Computed values

[DFT-PBEsol] GeSn4C [Cm] (remark: without LO-TO splitting): highest phonon wavenumber at q = 0 (without LO–TO splitting) = 590 cm^-1
[DFT-HSE06] ZnMgCd₄Se₅Te [Cm], -2% (001) biaxial strain (remark: without LO-TO splitting): highest phonon wavenumber at q = 0 (without LO–TO splitting) = 305 cm^-1